First-principles data

| Compound | Symmetry | Method | Remark | ΔEf [eV per atom] |
|---|---|---|---|---|
| Co2 Ge1 Mo1 Si2 Ti3 | Pm, No. 6 | DFT (LDA) | doubtful: it includes the strain energy of another functional's geometry | -0.8 |
| ordered Ga0.4Al0.6As | Cm, No. 8 | vdW-DF3-opt2 | doubtful: it includes the strain energy of another functional's geometry | -0.4 |
| Mg-Y-Pt compound MgYPt2 | Fm-3m, No. 225 | mBEEF | doubtful: it includes the strain energy of another functional's geometry | -1.1 |
| Br1 Mg1 Sb1 Te2 | C2/m, No. 12 | MACE-MPA-0 (machine-learned potential) | - | -0.7 |
| Sc-Rh-Al compound Sc3Rh2Al | P4/mmm, No. 123 | MACE-MPA-0 (machine-learned potential) | - | -0.8 |
| CrSb3Se8 | R-3m | mBEEF | doubtful: it includes the strain energy of another functional's geometry | -0.2 |
| Be1 Mg3 Po4 | P-43m, No. 215 | DFT-HSE06 | - | -0.6 |
| SrAl2TiO6 (strontium aluminum titanium oxide) | C2/c, No. 15 | DFT-PBEsol | - | -3.1 |